First-principles data

Within r2SCAN+rVV10, BaMgTe2 [I4/mcm] is found to have a total magnetic moment per atom of 0.00 Bohr magnetons per atom. Within DFT-PBE, LuHfNbO6 [C2/c] is found to have a total magnetic moment per atom of 0.00 Bohr magnetons per atom. Within DFT-r2SCAN, Mg₂Ru₅Sn₂Sb [R3̄m] is found to have a total magnetic moment per atom of 0.00 Bohr magnetons per atom. Mn₅FeO₈ [R3̄] was studied in DFT-r2SCAN, where its total magnetic moment per atom equals 0.50 Bohr magnetons per atom. MgSO₄ [Pmn2₁] was studied in DFT-HSE06, where its total magnetic moment per atom equals 0.00 Bohr magnetons per atom. Within DFT-PBE, zinc-blende MnSe [F-43m] is found to have a total magnetic moment per atom of 0.00 Bohr magnetons per atom. (C₄H₈O₂)(Cl₂) [C2/m] was studied in r2SCAN+D4, where its total magnetic moment per atom equals 0.00 Bohr magnetons per atom. Within r2SCAN+rVV10, KHgAs [P6₃/mmc] is found to have a total magnetic moment per atom of 0.00 Bohr magnetons per atom. Within DFT-r2SCAN, BaRu₂O₆ [P3̄1m] is found to have a total magnetic moment per atom of 0.67 Bohr magnetons per atom. VAlB₃ [Cmcm] was studied in DFT-r2SCAN, where its total magnetic moment per atom equals 0.00 Bohr magnetons per atom. Ni₂PdS₆ [P2₁/c] was studied in r2SCAN+rVV10, where its total magnetic moment per atom equals 0.00 Bohr magnetons per atom. Within DFT-r2SCAN, Cd₂Co₃O₈ [C2/m] is found to have a total magnetic moment per atom of 0.00 Bohr magnetons per atom. Within DFT-r2SCAN, La₄Ag₆O₄Se₅ [I4/mmm] is found to have a total magnetic moment per atom of 0.00 Bohr magnetons per atom. Within r2SCANh, TiBO₃ [C2/c] is found to have a total magnetic moment per atom of 0.20 Bohr magnetons per atom. Within DFT-r2SCAN, TiNiAl [Cmcm] is found to have a total magnetic moment per atom of 0.00 Bohr magnetons per atom. ZrTi₂Cl₆ [C2/m] was studied in r2SCAN+U+rVV10, where its total magnetic moment per atom equals 0.00 Bohr magnetons per atom.